GGA-PBEsol run on MnFePd6 in P4/mmm, -0.75% biaxial strain in the (001) plane finished: density of states within about 0.2 eV of the Fermi level = 0.705 states/eV per atom, spin polarisation near the Fermi level = -18.08 %, largest spin moment on one atom = 3.793 μB, energy relative to the unstrained cell = 1.116 meV/atom, mean in-plane stress, positive in tension = -1.692 GPa
GGA-PBEsol run on Pd3Ni3GeSi2 in Pm, +1.5% uniaxial strain along [100] finished: longest distance from Ni to its first shell of neighbours = 2.835 Å, mean transverse strain = -0.635 %
GGA-PBEsol run on FeAuNi2 in R-3m finished: net moment = 0.99 μB/atom
PET-OMat-S (machine-learned potential) run on WCo4Ni3 in P-4m2 finished: shear modulus (Hill average) = 100.9 GPa, Young's modulus (Hill average) = 260.4 GPa, elastic constant C11 = 288.5 GPa, elastic constant C12 = 163.1 GPa, elastic constant C13 = 167.3 GPa, elastic constant C33 = 291.1 GPa
r²SCAN run on CSi3 in C2 finished: volume = 14.9 Å³/atom
HSE06@PBE run on HfSnO4 in Cmmm, +2% uniaxial strain along [100] finished: calculated smallest direct gap = 3.769 eV
SCAN run on Te2SeO9 in P-3m1, at 4 GPa (remark: doubtful) finished: density of states within about 0.4 eV of the Fermi level = 0.297 states/eV per atom
GGA-PBEsol run on Pt2PdNiSi4 in Pm, +1% biaxial strain in the (001) plane finished: longest distance from Si to its first shell of neighbours = 2.735 Å, strain normal to the (001) plane = -0.997 %